Relaxed structures from a DFT study of interstitial Be at the perfect basal screw dislocation in GaN (P63mc)

They can include metastable forms and reference structures, such as a clean host or a free molecule. Learned potentials proposed many of the starting structures, and made any amorphous part.

The defect in the perfect supercell (BeGa288N288, charge +2), relaxed in r2SCAN:
577
Lattice="16.5425 -15.5511 0 16.5425 15.5511 0 0 0 12.7345" pbc="T T T"
N 14.712 -11.013 0.003
N 20.217 -10.993 0
Ga 12.868 -10.37 0.001
N 12.871 -8.42 0
N 18.381 -8.405 0
Ga 9.198 -7.786 0
Ga 14.705 -7.769 0
Ga 20.219 -7.763 -0.001
N 9.197 -5.83 0
N 14.707 -5.821 0
N 20.219 -5.818 0
N 25.731 -5.825 0
Ga 12.87 -5.186 0
Ga 18.381 -5.177 -0.001
Ga 23.893 -5.183 0
N 7.357 -3.242 -0.001
N 12.868 -3.234 -0.001
N 18.381 -3.228 0
N 23.895 -3.232 0
N 29.408 -3.238 -0.001
Ga 9.204 -2.605 -0.001
Ga 14.707 -2.593 0
Ga 20.219 -2.589 0
Ga 25.73 -2.596 0
N 31.28 -0.651 0.007
N 14.705 -0.641 -0.001
N 20.22 -0.638 0
N 25.738 -0.644 0.002
Ga 18.381 -0.001 0
Ga 23.896 -0.004 0.001
Ga 29.412 -0.007 0.004
N 7.353 1.949 0.001
N 12.863 1.948 -0.001
N 23.899 1.949 0.001
N 29.421 1.943 0.002
N 18.381 1.953 0
Ga 14.704 2.586 -0.001
Ga 20.22 2.586 0
Ga 25.735 2.585 0.001
N 9.187 4.541 -0.001
N 14.7 4.54 0
N 20.219 4.543 0
N 25.738 4.538 0.001
Ga 12.863 5.176 -0.001
Ga 18.38 5.172 -0.001
Ga 23.899 5.173 0
N 12.86 7.13 0
N 18.38 7.132 -0.001
N 23.901 7.129 -0.001
Ga 9.189 7.775 -0.001
N 3.589 -0.666 0.15
N 15.649 -13.622 1.592
Ga 17.453 -12.92 1.592
N 11.954 -11.014 1.592
N 17.464 -10.991 1.592
Ga 15.619 -10.354 1.592
Ga 21.142 -10.347 1.592
N 10.115 -8.421 1.592
N 15.625 -8.41 1.592
N 21.136 -8.406 1.592
Ga 11.952 -7.78 1.592
Ga 17.461 -7.763 1.592
Ga 22.977 -7.769 1.592
N 6.443 -5.835 1.592
N 11.952 -5.828 1.592
N 17.463 -5.817 1.592
N 22.975 -5.821 1.592
Ga 10.117 -5.194 1.592
Ga 15.625 -5.179 1.592
Ga 21.138 -5.178 1.592
Ga 26.647 -5.188 1.592
N 4.604 -3.256 1.592
N 10.113 -3.239 1.592
N 15.624 -3.229 1.592
N 21.138 -3.228 1.592
N 26.652 -3.235 1.592
Ga 6.454 -2.62 1.592
Ga 11.955 -2.597 1.592
Ga 17.463 -2.589 1.592
Ga 22.975 -2.592 1.592
Ga 28.485 -2.602 1.592
Be 2.759 -0.889 1.592
N 1.096 -0.667 1.592
N 6.492 -0.656 1.592
N 11.951 -0.644 1.592
N 17.462 -0.638 1.592
N 22.978 -0.64 1.592
N 28.501 -0.647 1.592
Ga 10.123 -0.004 1.592
Ga 15.625 -0.002 1.592
Ga 21.139 -0.002 1.592
Ga 26.653 -0.006 1.592
Ga 32.169 -0.008 1.592
Ga 4.789 0.12 1.592
N 10.107 1.947 1.592
N 26.66 1.946 1.592
N 4.613 2.003 1.592
N 15.622 1.951 1.592
N 21.14 1.952 1.592
Ga 6.474 2.635 1.592
Ga 11.95 2.587 1.592
Ga 17.461 2.586 1.592
Ga 22.978 2.586 1.592
Ga 28.492 2.587 1.592
N 11.942 4.539 1.592
N 17.459 4.543 1.592
N 22.979 4.541 1.592
N 6.437 4.564 1.592
Ga 10.108 5.182 1.592
Ga 15.62 5.173 1.592
Ga 21.14 5.172 1.592
Ga 26.655 5.176 1.592
N 10.104 7.133 1.592
N 15.618 7.131 1.592
N 21.141 7.132 1.592
Ga 11.943 7.768 1.592
Ga 17.456 7.753 1.592
Ga 22.985 7.756 1.592
N 11.944 9.723 1.592
N 17.456 9.72 1.592
Ga 15.607 10.333 1.592
Ga 21.15 10.32 1.592
N 15.61 12.308 1.592
Ga 17.432 12.846 1.592
N 3.589 -0.666 3.033
N 18.371 -13.547 3.2
Ga 14.705 -12.96 3.186
N 14.712 -11.013 3.181
N 20.218 -10.992 3.183
Ga 12.868 -10.37 3.183
Ga 18.379 -10.345 3.187
N 12.871 -8.42 3.184
N 18.381 -8.405 3.184
N 23.892 -8.412 3.186
Ga 9.198 -7.786 3.184
Ga 14.705 -7.769 3.184
Ga 20.219 -7.763 3.185
N 9.197 -5.83 3.184
N 14.707 -5.821 3.184
N 20.219 -5.818 3.184
N 25.731 -5.825 3.184
Ga 7.363 -5.203 3.186
Ga 12.87 -5.186 3.184
Ga 18.381 -5.177 3.184
Ga 23.893 -5.183 3.184
N 7.357 -3.242 3.184
N 12.868 -3.234 3.184
N 18.381 -3.228 3.184
N 23.895 -3.232 3.184
N 29.408 -3.238 3.184
Ga 3.69 -2.705 3.207
Ga 9.204 -2.605 3.185
Ga 14.707 -2.593 3.184
Ga 20.219 -2.59 3.184
Ga 25.73 -2.596 3.184
N 31.28 -0.651 3.177
N 9.205 -0.65 3.188
N 14.705 -0.641 3.184
N 20.22 -0.638 3.184
N 25.738 -0.644 3.182
Ga 7.395 0.001 3.2
Ga 12.87 -0.004 3.185
Ga 18.381 -0.001 3.184
Ga 23.896 -0.004 3.183
Ga 29.412 -0.007 3.18
N 7.353 1.949 3.183
N 12.863 1.948 3.185
N 23.899 1.949 3.183
N 29.421 1.943 3.182
N 18.381 1.952 3.184
Ga 3.68 2.63 3.191
Ga 9.201 2.593 3.186
Ga 14.704 2.586 3.184
Ga 20.22 2.586 3.184
Ga 25.735 2.585 3.183
N 9.187 4.541 3.184
N 14.7 4.54 3.184
N 20.219 4.543 3.184
N 25.738 4.538 3.183
Ga 7.357 5.194 3.19
Ga 12.863 5.176 3.184
Ga 18.38 5.172 3.184
Ga 23.899 5.173 3.184
N 12.86 7.13 3.184
N 18.38 7.132 3.185
N 23.901 7.129 3.185
Ga 9.189 7.775 3.185
Ga 14.697 7.759 3.186
Ga 20.221 7.753 3.186
N 14.698 9.719 3.186
N 20.221 9.72 3.187
Ga 18.375 10.319 3.192
Ga 12.857 10.355 3.185
N 18.377 12.294 3.19
Ga 14.694 12.941 3.194
Ga 1.741 0.12 3.346
N 15.625 -13.602 4.78
Ga 17.44 -12.913 4.807
N 11.954 -11.013 4.774
N 17.46 -10.985 4.781
Ga 15.615 -10.354 4.777
Ga 21.14 -10.354 4.78
N 10.115 -8.421 4.776
N 15.624 -8.41 4.775
N 21.136 -8.411 4.776
Ga 11.952 -7.78 4.776
Ga 17.461 -7.766 4.778
Ga 22.975 -7.77 4.777
N 6.438 -5.831 4.776
N 11.952 -5.828 4.776
N 17.463 -5.819 4.776
N 22.974 -5.822 4.776
Ga 10.117 -5.194 4.777
Ga 15.625 -5.181 4.776
Ga 21.137 -5.178 4.776
Ga 26.646 -5.189 4.776
N 4.602 -3.243 4.787
N 10.112 -3.239 4.777
N 15.624 -3.23 4.776
N 21.138 -3.229 4.776
N 26.651 -3.236 4.775
Ga 6.448 -2.611 4.776
Ga 11.953 -2.598 4.777
Ga 17.463 -2.59 4.776
Ga 22.975 -2.592 4.775
Ga 28.483 -2.601 4.777
N 0.888 -0.657 4.822
N 6.409 -0.651 4.753
N 11.949 -0.645 4.778
N 17.462 -0.638 4.776
N 22.978 -0.64 4.774
N 28.5 -0.646 4.77
Ga 4.592 -0.01 4.772
Ga 10.12 -0.006 4.782
Ga 15.624 -0.003 4.777
Ga 21.139 -0.002 4.775
Ga 26.652 -0.006 4.773
Ga 32.13 0.001 4.801
N 4.58 1.928 4.758
N 10.106 1.946 4.778
N 26.658 1.947 4.774
N 15.622 1.95 4.776
N 21.14 1.952 4.775
Ga 6.435 2.59 4.774
Ga 11.949 2.587 4.777
Ga 17.461 2.586 4.776
Ga 22.978 2.586 4.775
Ga 28.491 2.587 4.775
N 6.426 4.536 4.774
N 11.943 4.539 4.776
N 17.459 4.541 4.776
N 22.979 4.54 4.776
Ga 10.108 5.18 4.778
Ga 15.62 5.172 4.776
Ga 21.14 5.172 4.776
Ga 26.655 5.177 4.775
N 10.104 7.131 4.776
N 15.619 7.128 4.776
N 21.141 7.131 4.777
Ga 11.942 7.767 4.777
Ga 17.456 7.754 4.779
Ga 22.982 7.759 4.777
N 11.942 9.721 4.776
N 17.455 9.715 4.781
Ga 15.614 10.347 4.779
Ga 21.146 10.332 4.785
N 15.62 12.308 4.778
Ga 17.45 12.929 4.787
N 3.663 -0.651 6.346
N 18.376 -13.602 6.368
Ga 14.693 -12.956 6.373
N 14.707 -11.008 6.368
N 20.218 -11.015 6.365
Ga 12.865 -10.368 6.368
Ga 18.383 -10.352 6.373
N 12.87 -8.418 6.368
N 18.382 -8.409 6.369
N 23.889 -8.421 6.367
Ga 9.196 -7.785 6.368
Ga 14.704 -7.771 6.369
Ga 20.219 -7.767 6.369
N 9.194 -5.829 6.368
N 14.707 -5.822 6.368
N 20.219 -5.82 6.368
N 25.729 -5.828 6.367
Ga 7.36 -5.198 6.369
Ga 12.87 -5.186 6.368
Ga 18.381 -5.178 6.368
Ga 23.892 -5.184 6.368
N 7.352 -3.238 6.368
N 12.867 -3.234 6.368
N 18.382 -3.228 6.367
N 23.894 -3.233 6.367
N 29.404 -3.241 6.368
Ga 3.669 -2.613 6.376
Ga 9.196 -2.602 6.368
Ga 14.707 -2.593 6.368
Ga 20.219 -2.59 6.367
Ga 25.729 -2.597 6.367
N 31.234 -0.651 6.375
N 9.176 -0.647 6.363
N 14.703 -0.641 6.369
N 20.221 -0.638 6.367
N 25.736 -0.644 6.364
Ga 1.828 0.002 6.398
Ga 7.345 -0.008 6.367
Ga 12.868 -0.005 6.37
Ga 18.382 -0.002 6.367
Ga 23.895 -0.004 6.366
Ga 29.393 -0.006 6.372
N 7.34 1.941 6.364
N 12.862 1.948 6.369
N 23.898 1.949 6.367
N 29.409 1.946 6.368
N 18.381 1.952 6.367
Ga 3.671 2.591 6.369
Ga 9.188 2.586 6.367
Ga 14.703 2.585 6.368
Ga 20.22 2.586 6.367
Ga 25.734 2.586 6.366
N 9.183 4.536 6.367
N 14.7 4.539 6.368
N 20.22 4.541 6.367
N 25.738 4.539 6.367
Ga 7.35 5.181 6.368
Ga 12.862 5.175 6.368
Ga 18.38 5.171 6.368
Ga 23.899 5.174 6.368
N 12.861 7.129 6.368
N 18.381 7.129 6.369
N 23.899 7.13 6.368
Ga 9.186 7.771 6.368
Ga 14.698 7.762 6.369
Ga 20.219 7.757 6.369
N 14.698 9.719 6.368
N 20.217 9.719 6.37
Ga 18.378 10.344 6.371
Ga 12.857 10.355 6.369
N 18.378 12.307 6.368
Ga 14.692 12.943 6.372
N 15.623 -13.604 7.959
Ga 17.453 -12.95 7.959
N 11.95 -11.012 7.959
N 17.463 -11.006 7.959
Ga 15.622 -10.361 7.959
Ga 21.138 -10.367 7.959
N 10.113 -8.42 7.959
N 15.626 -8.413 7.959
N 21.135 -8.419 7.959
Ga 11.95 -7.779 7.959
Ga 17.461 -7.766 7.959
Ga 22.974 -7.776 7.959
N 6.435 -5.829 7.959
N 11.95 -5.827 7.959
N 17.463 -5.819 7.959
N 22.974 -5.826 7.959
Ga 10.115 -5.192 7.959
Ga 15.625 -5.18 7.959
Ga 21.138 -5.179 7.959
Ga 26.645 -5.191 7.959
N 4.593 -3.238 7.959
N 10.109 -3.237 7.959
N 15.625 -3.23 7.959
N 21.138 -3.229 7.959
N 26.648 -3.238 7.959
Ga 6.436 -2.607 7.959
Ga 11.95 -2.597 7.959
Ga 17.463 -2.59 7.959
Ga 22.975 -2.592 7.959
Ga 28.48 -2.602 7.959
N 0.908 -0.655 7.959
N 6.421 -0.651 7.959
N 11.938 -0.644 7.959
N 17.463 -0.639 7.959
N 22.979 -0.64 7.959
N 28.483 -0.648 7.959
Ga 4.595 -0.008 7.959
Ga 10.103 -0.007 7.959
Ga 15.626 -0.003 7.959
Ga 21.14 -0.002 7.959
Ga 26.644 -0.005 7.959
Ga 32.151 -0.003 7.959
N 4.586 1.939 7.959
N 10.099 1.944 7.959
N 15.622 1.95 7.959
N 26.653 1.947 7.959
N 21.141 1.951 7.959
Ga 6.43 2.588 7.959
Ga 11.943 2.585 7.959
Ga 17.461 2.585 7.959
Ga 22.978 2.585 7.959
Ga 28.484 2.589 7.959
N 6.428 4.535 7.959
N 11.94 4.537 7.959
N 17.459 4.54 7.959
N 22.98 4.54 7.959
Ga 10.104 5.177 7.959
Ga 15.621 5.173 7.959
Ga 21.141 5.172 7.959
Ga 26.653 5.178 7.959
N 10.103 7.129 7.959
N 15.62 7.129 7.959
N 21.141 7.13 7.959
Ga 11.941 7.766 7.959
Ga 17.457 7.759 7.959
Ga 22.98 7.763 7.959
N 11.941 9.72 7.959
N 17.457 9.718 7.959
Ga 15.616 10.35 7.959
Ga 21.141 10.349 7.959
N 15.619 12.309 7.959
Ga 17.451 12.938 7.959
Ga 14.693 -12.956 9.546
Ga 18.383 -10.352 9.545
N 18.382 -8.409 9.55
Ga 14.704 -7.771 9.55
Ga 20.219 -7.767 9.549
Ga 7.36 -5.198 9.549
N 12.867 -3.234 9.55
Ga 3.669 -2.613 9.543
N 31.234 -0.652 9.543
N 14.704 -0.641 9.55
Ga 1.828 0.002 9.52
Ga 12.868 -0.005 9.548
Ga 29.393 -0.006 9.547
N 12.862 1.948 9.549
Ga 3.671 2.591 9.55
Ga 14.703 2.585 9.55
Ga 12.862 5.175 9.55
N 18.381 7.129 9.55
Ga 14.698 7.762 9.549
Ga 20.219 7.757 9.549
N 14.698 9.719 9.55
N 20.217 9.719 9.548
Ga 18.378 10.344 9.547
Ga 12.857 10.355 9.55
N 18.378 12.307 9.55
Ga 14.692 12.943 9.546
N 18.376 -13.602 9.55
N 14.707 -11.008 9.551
N 20.218 -11.015 9.554
Ga 12.865 -10.368 9.55
N 12.87 -8.418 9.551
N 23.889 -8.421 9.551
Ga 9.196 -7.785 9.551
N 9.194 -5.829 9.551
N 14.707 -5.822 9.55
N 20.219 -5.82 9.55
N 25.729 -5.828 9.551
Ga 12.87 -5.186 9.55
Ga 18.381 -5.178 9.551
Ga 23.892 -5.184 9.55
N 7.352 -3.238 9.551
N 18.382 -3.229 9.551
N 23.894 -3.233 9.551
N 29.404 -3.241 9.55
Ga 9.196 -2.602 9.55
Ga 14.707 -2.593 9.55
Ga 20.219 -2.59 9.551
Ga 25.729 -2.597 9.551
N 3.663 -0.651 9.572
N 9.176 -0.647 9.555
N 20.221 -0.638 9.551
N 25.736 -0.644 9.554
Ga 7.345 -0.008 9.552
Ga 18.382 -0.002 9.551
Ga 23.895 -0.004 9.552
N 7.34 1.941 9.554
N 23.898 1.949 9.552
N 29.409 1.946 9.55
N 18.381 1.952 9.551
Ga 9.188 2.586 9.551
Ga 20.22 2.585 9.551
Ga 25.734 2.586 9.552
N 9.183 4.536 9.552
N 14.7 4.539 9.55
N 20.22 4.541 9.551
N 25.738 4.539 9.552
Ga 7.35 5.181 9.55
Ga 18.38 5.171 9.55
Ga 23.899 5.174 9.551
N 12.861 7.129 9.55
N 23.899 7.13 9.55
Ga 9.186 7.771 9.55
N 15.625 -13.602 11.139
Ga 17.44 -12.913 11.111
N 11.954 -11.013 11.144
N 17.46 -10.985 11.137
Ga 15.615 -10.354 11.141
Ga 21.14 -10.354 11.138
N 10.115 -8.421 11.142
N 15.624 -8.41 11.143
N 21.136 -8.411 11.142
Ga 11.952 -7.78 11.143
Ga 17.461 -7.766 11.141
Ga 22.975 -7.77 11.141
N 6.438 -5.831 11.142
N 11.952 -5.828 11.143
N 17.463 -5.819 11.142
N 22.974 -5.822 11.142
Ga 10.117 -5.194 11.141
Ga 15.625 -5.181 11.142
Ga 21.137 -5.178 11.142
Ga 26.646 -5.189 11.142
N 4.602 -3.243 11.131
N 10.112 -3.239 11.141
N 15.624 -3.23 11.142
N 21.138 -3.229 11.143
N 26.651 -3.236 11.143
Ga 6.448 -2.611 11.142
Ga 11.953 -2.598 11.141
Ga 17.463 -2.59 11.142
Ga 22.975 -2.592 11.143
Ga 28.483 -2.601 11.141
N 0.888 -0.657 11.096
N 11.949 -0.645 11.14
N 17.462 -0.638 11.142
N 22.978 -0.64 11.144
N 28.5 -0.646 11.149
Ga 4.592 -0.01 11.146
Ga 10.12 -0.006 11.136
Ga 15.624 -0.003 11.142
Ga 21.139 -0.002 11.143
Ga 26.652 -0.006 11.145
Ga 32.13 0.001 11.118
N 10.106 1.946 11.14
N 26.658 1.947 11.144
N 15.622 1.95 11.142
N 21.14 1.952 11.143
Ga 6.434 2.59 11.145
Ga 11.949 2.587 11.141
Ga 17.461 2.586 11.142
Ga 22.978 2.586 11.143
Ga 28.491 2.587 11.144
N 6.426 4.536 11.145
N 11.942 4.539 11.142
N 17.459 4.541 11.142
N 22.979 4.54 11.143
Ga 10.108 5.18 11.14
Ga 15.62 5.172 11.142
Ga 21.14 5.172 11.142
Ga 26.655 5.177 11.143
N 10.104 7.131 11.142
N 15.619 7.128 11.142
N 21.141 7.131 11.141
Ga 11.942 7.767 11.142
Ga 17.456 7.754 11.139
Ga 22.982 7.759 11.142
N 11.942 9.721 11.142
N 17.455 9.715 11.137
Ga 15.614 10.347 11.139
Ga 21.146 10.332 11.133
N 15.62 12.308 11.14
Ga 17.45 12.929 11.131
N 6.409 -0.651 11.165
N 4.58 1.927 11.16
Ga 1.74 0.12 12.572
N 18.371 -13.547 12.718
Ga 14.705 -12.96 12.732
Ga 18.379 -10.345 12.731
N 23.892 -8.412 12.732
Ga 7.363 -5.202 12.733
Ga 3.69 -2.705 12.711
N 9.205 -0.65 12.731
Ga 7.394 0.001 12.719
Ga 12.87 -0.004 12.733
Ga 3.68 2.63 12.727
Ga 9.201 2.593 12.732
Ga 7.357 5.194 12.728
Ga 14.697 7.759 12.732
Ga 20.221 7.753 12.732
N 14.698 9.719 12.732
N 20.221 9.72 12.731
Ga 18.374 10.319 12.726
Ga 12.857 10.355 12.733
N 18.377 12.294 12.728
Ga 14.694 12.941 12.725
